DFT results

At the GGA-PBEsol level, a (010) slab of Zr$_{2}$NbCN$_{2}$ (No. 44) (4.5 Å thick) shows a density of states N(E) averaged over approximately E$_{F}$ ± 0.2 eV of 0.422 states/eV per atom.